Computed values

(110) facet of α-PdCl₂, reaction Pd(NMe2)* + Cl* → Pd vacancy + PdCl(NMe2)(g) at a top Pd atom (originally bonded to 4 Cl), surface unit cell of 1.55 nm²
functional: RPBE//r2SCAN+rVV10
remark: not checked against measurements; another spin state is close in energy
desorption energy of the etch product: 2.49 eV

(0001) surface of LaF₃, reaction La(OiPr)3* → La vacancy + La(OiPr)3(g) at a top La atom (originally bonded to 9 F), surface unit cell of 1.33 nm²
functional: ωB97M-V//r2SCAN+rVV10
remark: not checked against measurements
desorption energy of the etch product: 7.41 eV

CaF2(111), reaction Ca(Me2amd)2* → Ca vacancy + Ca(Me2amd)2(g) (Me2amd = N,N'-dimethylacetamidinate) at a top Ca atom (originally bonded to 7 F), 1.52 nm² cell
functional: HSE06-D3(BJ)//r2SCAN+rVV10
remark: not checked against measurements; a state may be metastable
desorption energy of the etch product: 4.77 eV

α-AlF3(01-12) with one added AlF3 unit, reaction Al(OH)3* → Al(OH)3(g) at the added Al atom (originally bonded to 5 F), 1.92 nm² cell
functional: r2SCAN+rVV10
remark: not checked against measurements; a state is an ion pair, not a neutral adsorbed molecule
desorption energy of the etch product: 4.65 eV